{"formula": "kyanite (Al2SiO5)", "sg": "P-1, no. 2", "case": "Ag(Al) (site 4 of 4), 1 in 8", "xc": "optB86b-vdW", "remark": "doubtful: the moment doesn't fit the electron count, so bands are partly filled on this k-mesh", "total spin magnetic moment of the cell [Bohr magnetons]": 1.5, "maximum atom-resolved spin moment [Bohr magnetons]": 0.596}
{"formula": "cubic double perovskite Sr2AlNbO6", "case": "Hg(Al), 1 in 4", "xc": "AM05", "remark": "doubtful", "total spin magnetic moment of the cell [Bohr magnetons]": 1, "maximum atom-resolved spin moment [Bohr magnetons]": 0.237}
{"formula": "chalcopyrite AgInS2", "sg": "I-42d", "case": "Ta substituting for In, 1 in 8", "xc": "vdW-DF", "remark": "doubtful: the moment doesn't fit the electron count, so bands are partly filled on this k-mesh", "total spin magnetic moment of the cell [Bohr magnetons]": 1.777, "maximum atom-resolved spin moment [Bohr magnetons]": 1.025}
{"formula": "Sb4Te3", "sg": "R-3m", "case": "Mn substituting for Sb (site 4 of 4), 12.5% Mn", "xc": "optPBE-vdW", "remark": "doubtful: the moment doesn't fit the electron count, so bands are partly filled on this k-mesh", "total spin magnetic moment of the cell [Bohr magnetons]": 4.389, "maximum atom-resolved spin moment [Bohr magnetons]": 3.948}
{"formula": "tetragonal Li2LaAlO4", "sg": "I-42m, no. 121", "case": "Cd(Li), 1 in 8", "xc": "WC", "total spin magnetic moment of the cell [Bohr magnetons]": 0.926, "maximum atom-resolved spin moment [Bohr magnetons]": 0.093}
{"formula": "rhombohedral Ga5Al2As6Sb", "sg": "R3m, no. 160", "case": "V(Ga)[0] (site 4 of 5), 42-atom cell", "xc": "HISS", "remark": "doubtful", "total spin magnetic moment of the cell [Bohr magnetons]": 1}
{"formula": "M-YTaO4", "case": "Sn(Y), 1 in 4", "xc": "DFT-LDA", "remark": "doubtful", "total spin magnetic moment of the cell [Bohr magnetons]": 0.000, "maximum atom-resolved spin moment [Bohr magnetons]": 0.000}
{"formula": "wurtzite-derived BeSiN2", "case": "S(N) (site 2 of 2), 1 in 32", "xc": "HLE16", "total spin magnetic moment of the cell [Bohr magnetons]": 0.997, "maximum atom-resolved spin moment [Bohr magnetons]": 0.190}
{"formula": "orthorhombic SrLuCuSe3", "sg": "Cmcm, no. 63", "case": "Zr(Lu), 1 in 6", "xc": "DFT (PBEsol)", "remark": "doubtful", "total spin magnetic moment of the cell [Bohr magnetons]": 0.214, "maximum atom-resolved spin moment [Bohr magnetons]": 0.111}
{"formula": "monoclinic ordered In0.5Al0.5N", "sg": "Pm, no. 6", "case": "C(N) (site 3 of 8), 1 in 16", "xc": "MGGAC", "total spin magnetic moment of the cell [Bohr magnetons]": 0.999, "maximum atom-resolved spin moment [Bohr magnetons]": 0.310}
{"formula": "MgPbSSe", "sg": "P-6m2", "case": "P substituting for S (next to 6 Mg), 1 in 8", "xc": "DFT (r2SCAN)", "remark": "doubtful: the moment doesn't fit the electron count, so bands are partly filled on this k-mesh", "total spin magnetic moment of the cell [Bohr magnetons]": 0.889, "maximum atom-resolved spin moment [Bohr magnetons]": 0.409}
{"formula": "hexagonal Sr4Zn3SF13", "sg": "P-62m, no. 189", "case": "middle pair", "xc": "DFT (r2SCAN)", "total spin magnetic moment of the cell [Bohr magnetons]": 2, "maximum atom-resolved spin moment [Bohr magnetons]": 0.595}
{"formula": "SiBiTe3", "case": "Te(Bi)[0] in a sheet, 30-atom cell", "xc": "r2SCAN+D4", "total spin magnetic moment of the cell [Bohr magnetons]": 1, "maximum atom-resolved spin moment [Bohr magnetons]": 0.397}
{"formula": "rhombohedral K4MnBr6", "sg": "R-3c, no. 167", "case": "V(Mn)[0], 44-atom cell", "xc": "r2SCAN+rVV10", "total spin magnetic moment of the cell [Bohr magnetons]": 13, "maximum atom-resolved spin moment [Bohr magnetons]": 4.600}
{"formula": "monoclinic In6AlP2As5", "sg": "Cm, no. 8", "case": "In(P)[0] (next to 4 In), 42-atom cell", "xc": "r2SCAN+D3(BJ)-ATM", "remark": "doubtful: the moment doesn't fit the electron count, so bands are partly filled on this k-mesh", "total spin magnetic moment of the cell [Bohr magnetons]": 1.094, "maximum atom-resolved spin moment [Bohr magnetons]": 0.151}
{"formula": "VSn3S6Se2", "sg": "Cm", "case": "neutral Sn vacancy (next to 4 S and 2 Se), 24-atom cell", "xc": "DFT (r2SCAN)", "total spin magnetic moment of the cell [Bohr magnetons]": 0.000, "maximum atom-resolved spin moment [Bohr magnetons]": 0.000}
{"formula": "zinc-blende GaAs", "sg": "F-43m", "case": "Cu substituting for Ga, 1 in 16", "xc": "hybrid DFT (HSE06)", "remark": "doubtful", "total spin magnetic moment of the cell [Bohr magnetons]": 0.250, "maximum atom-resolved spin moment [Bohr magnetons]": 0.030}
{"formula": "CuCNS", "sg": "P63mc", "case": "B substituting for Cu, 1 in 8", "xc": "r2SCAN+rVV10", "total spin magnetic moment of the cell [Bohr magnetons]": 2, "maximum atom-resolved spin moment [Bohr magnetons]": 0.202}
{"formula": "Sn3Ge12Si", "sg": "P3m1", "case": "neutral F interstitial, 48-atom cell", "xc": "DFT (r2SCAN)", "remark": "doubtful", "total spin magnetic moment of the cell [Bohr magnetons]": 0.335, "maximum atom-resolved spin moment [Bohr magnetons]": 0.030}
{"formula": "double perovskite Sr2CoNbO6", "sg": "Fm-3m, no. 225", "case": "Co(Nb)[0], 40-atom cell", "xc": "r2SCAN+rVV10", "total spin magnetic moment of the cell [Bohr magnetons]": 10, "maximum atom-resolved spin moment [Bohr magnetons]": 3.196}
{"formula": "InGa3Se3S", "sg": "R3m", "case": "neutral Ga-on-Se antisite (site 1 of 3), 32-atom cell", "xc": "r2SCAN+rVV10", "remark": "doubtful: the moment doesn't fit the electron count, so bands are partly filled on this k-mesh", "total spin magnetic moment of the cell [Bohr magnetons]": 0.778, "maximum atom-resolved spin moment [Bohr magnetons]": 0.141}
{"formula": "atokite (Pd3Sn)", "case": "Mn(Pd), 1 in 24", "xc": "hybrid DFT (HSE06)", "remark": "doubtful", "total spin magnetic moment of the cell [Bohr magnetons]": 5.011}
{"formula": "Na2ScTlCl6", "sg": "R3", "case": "neutral Cl interstitial, 40-atom cell", "xc": "mBEEF", "total spin magnetic moment of the cell [Bohr magnetons]": 1.002, "maximum atom-resolved spin moment [Bohr magnetons]": 0.338}
{"formula": "trigonal Ac2O3", "sg": "P-3m1, no. 164", "case": "N(O) (6-fold site), 1 in 27", "xc": "DFT (r2SCAN)", "total spin magnetic moment of the cell [Bohr magnetons]": 1}